When B2 TiCo (space group #221) is calculated with r²SCAN, with independent particles, the k (film, λ = 365 nm) is 3.61 and the film refractive index at 365 nm is 3.34. We ran r²SCAN with the gap of HSE06, with independent particles on tetragonal LaZnSbO (space group #129) and found that its k (film, λ = 365 nm) is 1.92 and its film refractive index at 365 nm is 4.59. When orthorhombic FeCo$_6$Al$_5$ (space group #65) is calculated with r²SCAN, with independent particles, the k (film, λ = 365 nm) is 2.05 and the film refractive index at 365 nm is 2.02. We ran r²SCAN, with independent particles on orthorhombic NaPrZn$_7$Al (space group #25) and found that its k (film, λ = 365 nm) is 2.80 and its film refractive index at 365 nm is 1.68. We ran r²SCAN, with independent particles on orthorhombic Sm$_3$Mg$_4$Ga$_4$ (space group #71) and found that its k (film, λ = 365 nm) is 2.78 and its film refractive index at 365 nm is 2.23. When tetragonal Li$_4$BaPb$_8$ (space group #139) is calculated with r²SCAN, with independent particles, the k (film, λ = 365 nm) is 3.28 and the film refractive index at 365 nm is 1.36. When ZnRuO4 (space group P2/c) is calculated with r²SCAN with the gap of HSE06, with independent particles, the k (film, λ = 365 nm) is 1.90 and the film refractive index at 365 nm is 2.68. When cubic HfNi$_5$ (space group #216) is calculated with r²SCAN+rVV10, with independent particles, the k (film, λ = 365 nm) is 2.54 and the film refractive index at 365 nm is 2.45. We ran r²SCAN, with independent particles on orthorhombic FePt$_5$Ga$_2$ (space group #65) and found that its k (film, λ = 365 nm) is 3.15 and its film refractive index at 365 nm is 2.31. When orthorhombic MgCoNi (space group #38) is calculated with r²SCAN, with independent particles, the k (film, λ = 365 nm) is 2.62 and the film refractive index at 365 nm is 1.64. When monoclinic LaAu$_9$Zn$_3$ (space group #12) is calculated with r²SCAN, with independent particles, the k (film, λ = 365 nm) is 2.26 and the film refractive index at 365 nm is 1.82. We ran r²SCAN, with independent particles on hexagonal HfMn$_6$Ge$_6$ (space group #191) and found that its k (film, λ = 365 nm) is 2.49 and its film refractive index at 365 nm is 3.09.